Task: estimate the DFT-r2SCAN result for monoclinic Ta5Cu in C2/m.
Answer: shear modulus 63.4 GPa, Young's modulus 172 GPa, Poisson ratio 0.36, density 15.7 g/cm³, hydrostatic bulk modulus 198 GPa and universal anisotropy index 0.59

Task: estimate the r2SCAN+rVV10 result for RbScSe2 in P63/mmc.
Answer: volume 27.1 Å³/atom